[PBEsol + defect scattering theory] TiSi2 (space group Cmcm, #63), off-center O on the Si site, the 4c Si site whose nearest neighbor is Si at 2.38 Å (remark: not checked against measurements): Tr(Δρ0)/(3c) (c → 0) = 38.0 μΩ cm per at.%
[r2SCAN + defect scattering theory] Pd2Al3 (space group P-3m1), off-center Cl on Al's site, the 1a Al site (remark: not checked against measurements): Tr(Δρ0)/(3c) (c → 0) = 23.7 μΩ cm per at.%, a-axis residual resistivity per atomic percent in the dilute limit = 19.7 μΩ cm per at.%, c-axis residual resistivity per atomic percent in the dilute limit = 31.9 μΩ cm per at.%